* aqueous [TeO(C2O4)(OH)3]⁻, distorted octahedral, singlet, ligand bound by 2 carboxyl O; ligand, in any protonation state: oxalate: B3LYP-D4/C-PCM with no outer waters shortest bond length from Te to the ligand's carboxyl O 2.099 Å, longest bond length from Te to the ligand's carboxyl O 2.119 Å, bond length from Te to oxo 1.837 Å, shortest bond length from Te to hydroxide 1.960 Å, longest bond length from Te to hydroxide 1.984 Å